Calculated properties

With r2SCAN+rVV10, we obtain for a loss peak (mostly the symmetric C-H stretch of CH3 bonded to Si) in the infrared difference spectrum (after less before, reacting groups only, field normal to the surface, 20 cm-1 line width) of the step Cl* + SiMe3* → SiMe3Cl (earlier: SiMe3Cl dissociates at its bond to Cl) on adsorbate-free Mo(110) (1.1 nm² surface cell) (remark: such values missed their lab check in r2SCAN+rVV10; the product may have lower forms) a harmonic wavenumber of 2993 cm-1.